formula & theory & remark & formation energy [eV] \\
\hline
fourfold vacancy beside Sr in polar HfO2 at Δμ(O) = −4.5 eV & r2SCAN (Freysoldt) & Fermi level 2 eV below the conduction edge & 2.71 \\